DFT results

At the DFT-r2SCAN level, LaMoGa (P4/nmm) shows a mass per unit volume of 7.46 g/cm3, a decomposition energy (negative if stable) of 214 meV/atom, an atomization energy per atom of 4.38 eV per atom and a DOS at E_F of 0.44 per eV per atom.
At the DFT-r2SCAN level, FeCo2 (P-3m1) shows a mass per unit volume of 8.56 g/cm3, a decomposition energy (negative if stable) of 44 meV/atom, an atomization energy per atom of 4.81 eV per atom and a DOS at E_F of 0.67 per eV per atom.
According to r²SCAN+rVV10, FeSnAs (P213) has a mass per unit volume of 6.90 g/cm3, a decomposition energy (negative if stable) of 245 meV/atom, an atomization energy per atom of 3.66 eV per atom and a DOS at E_F of 0.43 per eV per atom.
At the DFT-r2SCAN level, Na4Mg4Pb3 (C2/m) shows a mass per unit volume of 4.53 g/cm3, an atomization energy per atom of 1.99 eV per atom and a DOS at E_F of 0.055 per eV per atom.
According to DFT-r2SCAN, TaMoCrC (P4/nmm) has a mass per unit volume of 10.88 g/cm3, a decomposition energy (negative if stable) of 47 meV/atom, an atomization energy per atom of 6.48 eV per atom and a DOS at E_F of 0.16 per eV per atom.
According to DFT-r2SCAN, CuIn2Ge2N5 (Cmc21) has a mass per unit volume of 6.26 g/cm3, a decomposition energy (negative if stable) of 56 meV/atom and an atomization energy per atom of 4.10 eV per atom.
At the DFT-r2SCAN level, ZrRuSe (F-43m) shows a mass per unit volume of 8.01 g/cm3 and a decomposition energy (negative if stable) of 275 meV/atom.
At the r²SCAN+U level, CuMgFeO3 (P3m1) shows a mass per unit volume of 4.56 g/cm3 and a decomposition energy (negative if stable) of 81 meV/atom.
At the r²SCAN+rVV10 level, Si3ON3Cl (Pca21) (no spin) shows a mass per unit volume of 2.66 g/cm3 and an atomization energy per atom of 5.83 eV per atom.
According to r²SCAN+rVV10, NbMoMn3P5 (Pnma) has a mass per unit volume of 5.95 g/cm3, a decomposition energy (negative if stable) of 15 meV/atom, an atomization energy per atom of 4.80 eV per atom and a DOS at E_F of 0.45 per eV per atom.
At the DFT-r2SCAN level, Ti3MoN5 (P21/m) shows a mass per unit volume of 5.78 g/cm3, an atomization energy per atom of 6.20 eV per atom and a DOS at E_F of 0.22 per eV per atom.
At the r²SCAN+U level, Mn2MoO6 (P2/c) shows a mass per unit volume of 4.87 g/cm3 and a decomposition energy (negative if stable) of 19 meV/atom.
According to r²SCAN+U, CaNiMoO4(O2) (P-1) has a mass per unit volume of 4.54 g/cm3 and a decomposition energy (negative if stable) of 150 meV/atom.
At the r²SCAN+U level, CoScZrO5 (Pbam) shows a mass per unit volume of 5.46 g/cm3 and a decomposition energy (negative if stable) of 113 meV/atom.
According to r²SCAN+rVV10, LaPtPO (P63/mmc) has a mass per unit volume of 8.44 g/cm3, a decomposition energy (negative if stable) of 186 meV/atom, an atomization energy per atom of 6.19 eV per atom and a DOS at E_F of 0.34 per eV per atom.
According to DFT-r2SCAN, VBN2 (R3m) has a mass per unit volume of 5.05 g/cm3, a decomposition energy (negative if stable) of 431 meV/atom and an atomization energy per atom of 6.05 eV per atom.
At the r²SCAN+rVV10 level, Ru2Ag3As5 (Cmc21) shows a mass per unit volume of 8.65 g/cm3, a decomposition energy (negative if stable) of 76 meV/atom, an atomization energy per atom of 4.02 eV per atom and a DOS at E_F of 0.15 per eV per atom.
At the r²SCAN+U level, ScVO3 (Pnma) shows a mass per unit volume of 4.62 g/cm3 and a decomposition energy (negative if stable) of 35 meV/atom.
At the r²SCAN+rVV10 level, Pb2InGaTe5 (Cmc21) shows a mass per unit volume of 6.42 g/cm3, a decomposition energy (negative if stable) of 120 meV/atom and an atomization energy per atom of 3.04 eV per atom.
At the DFT-r2SCAN level, Rh2Sn6Ge (P-3m1) shows a mass per unit volume of 7.19 g/cm3, a decomposition energy (negative if stable) of 83 meV/atom, an atomization energy per atom of 4.00 eV per atom and a DOS at E_F of 0.25 per eV per atom.
At the DFT-r2SCAN level, LaMnFeCrN4 (P1) shows a mass per unit volume of 6.07 g/cm3, a decomposition energy (negative if stable) of 85 meV/atom, an atomization energy per atom of 5.09 eV per atom and a DOS at E_F of 0.13 per eV per atom.
At the r²SCAN+rVV10 level, GeTeSe (P3m1) shows a mass per unit volume of 6.05 g/cm3, an atomization energy per atom of 3.10 eV per atom and a DOS at E_F of 0.513 per eV per atom. When GeTeSe (β) is measured, the density is 5.2 g/cm³ (after shock compression).
According to DFT-r2SCAN, KTiCd5 (P4/nmm) has a mass per unit volume of 5.82 g/cm3, a decomposition energy (negative if stable) of 117 meV/atom, an atomization energy per atom of 1.55 eV per atom and a DOS at E_F of 0.52 per eV per atom.
At the rev-vdW-DF2 level, ClF·HF (P21) shows a mass per unit volume of 1.92 g/cm3 and a decomposition energy (negative if stable) of 75 meV/atom.
According to r²SCAN+rVV10, VPS3 (R-3) has a mass per unit volume of 3.08 g/cm3, a decomposition energy (negative if stable) of -41 meV/atom and an atomization energy per atom of 4.33 eV per atom.
According to r²SCAN+U, Mg4VO5 (C2/m) has a mass per unit volume of 4.00 g/cm3 and a decomposition energy (negative if stable) of 4 meV/atom.
At the DFT-r2SCAN level, Ga3O4 (C2/m) shows a mass per unit volume of 5.68 g/cm3, a decomposition energy (negative if stable) of 35 meV/atom and an atomization energy per atom of 4.80 eV per atom.
At the DFT-r2SCAN level, Rb3Y2(AsO4)3 (Ia-3d) shows a mass per unit volume of 4.57 g/cm3, a decomposition energy (negative if stable) of 70 meV/atom and an atomization energy per atom of 4.93 eV per atom.
According to r²SCAN+rVV10, Ag2ZnSb (P4/nmm) has a mass per unit volume of 9.03 g/cm3, a decomposition energy (negative if stable) of 166 meV/atom, an atomization energy per atom of 2.58 eV per atom and a DOS at E_F of 0.30 per eV per atom.
According to DFT-r2SCAN, Hf2TaC (C2) has a mass per unit volume of 13.50 g/cm3, a decomposition energy (negative if stable) of 41 meV/atom, an atomization energy per atom of 7.62 eV per atom and a DOS at E_F of 0.62 per eV per atom.
According to r²SCAN+rVV10, Fe2AlSb (P3m1) has a mass per unit volume of 6.22 g/cm3, a decomposition energy (negative if stable) of 164 meV/atom, an atomization energy per atom of 4.10 eV per atom and a DOS at E_F of 0.49 per eV per atom.
At the DFT-r2SCAN level, In2C (Pma2) (no spin) shows a mass per unit volume of 6.12 g/cm3, an atomization energy per atom of 4.10 eV per atom and a DOS at E_F of 0.326 per eV per atom.